DFT results

DFT (r2SCAN) run on L12 Pt3Co, neutral platinum vacancy (V_Pt), Pt-rich growth conditions (remark: ends as Co on Pt's site, 4.7 Å from a vacancy of Co) finished: variation of the total magnetic moment = -1.2 μ_B